Compound & Space group & Case & Method & Longest distance from Se to its first shell of neighbours [Å] & Strain normal to the (010) plane [%] \\
\hline
In₂TeSe & #69 & -1.5% (010) biaxial strain & r²SCAN & 2.622 & 1.131 \\